r2SCAN+rVV10 run on ScTiSi (P4/nmm), (001) surface, 21.5 Å film finished: D(E) averaged from about 0.2 eV below to about 0.2 eV above EF = 0.752 states/eV per atom
DFT (PBEsol) run on TiNb2Ru3 (P-3m1), (10-10) surface, 11.4 Å film finished: D(E) averaged from about 0.2 eV below to about 0.2 eV above EF = 0.829 states/eV per atom
r2SCAN meta-GGA run on Hf3Mn2Fe (P4/mmm), (101) surface, d_slab = 11.8 Å finished: D(E) averaged from about 0.2 eV below to about 0.2 eV above EF = 0.693 states/eV per atom, near-EF spin polarization = -41.98 %, highest spin moment of any atom = 4.031 Bohr magnetons
r2SCAN meta-GGA run on TaPt (Pmma) finished: D(E) averaged from about 0.2 eV below to about 0.2 eV above EF = 0.754 states/eV per atom, average band velocity magnitude at EF = 4.186 10⁵ m/s
DFT-LDA run on Li2InSbSe4 (I-4m2), (100) surface, d_slab = 13.9 Å finished: D(E) averaged from about 0.2 eV below to about 0.2 eV above EF = 0.077 states/eV per atom
r2SCAN meta-GGA run on PdNi3In6 (P3m1), (11-20) surface, d_slab = 8.8 Å (remark: doubtful) finished: D(E) averaged from about 0.2 eV below to about 0.2 eV above EF = 0.418 states/eV per atom
DFT (PBEsol) run on Nb2WRuO8 (Cmmm), (010) surface, d_slab = 6.9 Å finished: D(E) averaged from about 0.2 eV below to about 0.2 eV above EF = 0.484 states/eV per atom
HSE06 hybrid DFT run on Sc3CoIn2 (P4/mmm), (110) surface, d_slab = 9.0 Å finished: D(E) averaged from about 0.2 eV below to about 0.2 eV above EF = 0.418 states/eV per atom, near-EF spin polarization = -24.83 %, highest spin moment of any atom = 1.795 Bohr magnetons
DFT (PBEsol) run on AgCu3 (P4/mmm), (110) surface, d_slab = 9.5 Å finished: D(E) averaged from about 0.2 eV below to about 0.2 eV above EF = 0.290 states/eV per atom
optB86b-vdW run on Sn2HgBi2 (P4/mbm) finished: D(E) averaged from about 0.2 eV below to about 0.2 eV above EF = 0.481 states/eV per atom
HISS run on PdNiCu2 (R-3m) finished: D(E) averaged from about 0.2 eV below to about 0.2 eV above EF = 0.208 states/eV per atom, near-EF spin polarization = 6.52 %, highest spin moment of any atom = 1.187 Bohr magnetons
HSE06 hybrid DFT run on Ru5GeSi4 (P4/mmm) finished: D(E) averaged from about 0.2 eV below to about 0.2 eV above EF = 0.076 states/eV per atom
r2SCAN meta-GGA run on Rh2B, (001) surface slab, about 8 Å thick, with palladium in place of the outermost rhodium finished: D(E) averaged from about 0.2 eV below to about 0.2 eV above EF = 0.666 states/eV per atom
r2SCAN meta-GGA run on IrCo4Al5 (Cmmm), (010) surface, d_slab = 10.1 Å finished: D(E) averaged from about 0.2 eV below to about 0.2 eV above EF = 0.544 states/eV per atom
r2SCAN meta-GGA run on Sc2BiTe (R-3m), (11-20) surface, 4.2 Å film finished: D(E) averaged from about 0.2 eV below to about 0.2 eV above EF = 0.879 states/eV per atom
BLYP run on ZrWCoSi2 (I-4m2) finished: D(E) averaged from about 0.2 eV below to about 0.2 eV above EF = 0.867 states/eV per atom, near-EF spin polarization = -31.48 %, highest spin moment of any atom = 0.826 Bohr magnetons
HSE06 hybrid DFT run on Ga5Al7 (C2/m), (100) surface, d_slab = 19.7 Å (remark: doubtful) finished: D(E) averaged from about 0.2 eV below to about 0.2 eV above EF = 0.337 states/eV per atom
v2-sregTM run on MgZr2Rh (P4mm) finished: D(E) averaged from about 0.2 eV below to about 0.2 eV above EF = 0.488 states/eV per atom, average band velocity magnitude at EF = 3.763 10⁵ m/s
HSE06 hybrid DFT run on Ag5Al3 (C2/m), (100) surface, 13.9 Å film finished: D(E) averaged from about 0.2 eV below to about 0.2 eV above EF = 0.252 states/eV per atom
r2SCAN meta-GGA run on Hf3Zr2C2N3 (I4mm) finished: D(E) averaged from about 0.2 eV below to about 0.2 eV above EF = 0.236 states/eV per atom
MS-B86bl run on BaPdSi (P213), (001) surface, 13.3 Å film finished: D(E) averaged from about 0.2 eV below to about 0.2 eV above EF = 0.484 states/eV per atom
r2SCAN meta-GGA run on RbCuF3 (I4/mcm) finished: D(E) averaged from about 0.2 eV below to about 0.2 eV above EF = 0.259 states/eV per atom
r2SCAN+SOC run on Au4Ag3 (Immm), (110) surface, d_slab = 11.7 Å finished: D(E) averaged from about 0.2 eV below to about 0.2 eV above EF = 0.289 states/eV per atom
BEEF-vdW run on CuNi3Sn2Sb (Cm), (010) surface, d_slab = 8.0 Å finished: D(E) averaged from about 0.2 eV below to about 0.2 eV above EF = 0.653 states/eV per atom
HSE06 hybrid DFT run on ScNi2P2 (I4/mmm), (100) surface, d_slab = 7.4 Å finished: D(E) averaged from about 0.2 eV below to about 0.2 eV above EF = 0.293 states/eV per atom
DFT (PBEsol) run on Cu4Zn3Al2 (P-3m1), (10-10) surface, d_slab = 14.3 Å (remark: doubtful: the cells may differ in a second way, such as a distortion that only some of them made, so their differences needn't come from the stated change) finished: D(E) averaged from about 0.2 eV below to about 0.2 eV above EF = 0.303 states/eV per atom
MGGAC run on Cu2VS4 (P-42m), two-dimensional (2D) nanosheet, 2-layer-thick film finished: D(E) averaged from about 0.2 eV below to about 0.2 eV above EF = 0.845 states/eV per atom
rev-vdW-DF2 run on Hf2GaN (P6_3/mmc), (10-10) surface, d_slab = 11.0 Å finished: D(E) averaged from about 0.2 eV below to about 0.2 eV above EF = 0.493 states/eV per atom
r2SCAN+SOC run on Zr2AuZn (P4/mmm), (110) surface, d_slab = 4.4 Å finished: D(E) averaged from about 0.2 eV below to about 0.2 eV above EF = 1.741 states/eV per atom
HSE06 hybrid DFT run on AgSn2Bi (Cmcm), (001) surface, d_slab = 8.5 Å finished: D(E) averaged from about 0.2 eV below to about 0.2 eV above EF = 0.472 states/eV per atom
rMS-RPBEl run on Ni3Au2In2 (R-3m) finished: D(E) averaged from about 0.2 eV below to about 0.2 eV above EF = 0.579 states/eV per atom
DFT (PBEsol) run on TaCrGe, (10-10) surface slab, thickness t ≈ 12 Å (ordered-cell indices) finished: D(E) averaged from about 0.2 eV below to about 0.2 eV above EF = 0.624 states/eV per atom, near-EF spin polarization = -9.35 %, highest spin moment of any atom = 1.946 Bohr magnetons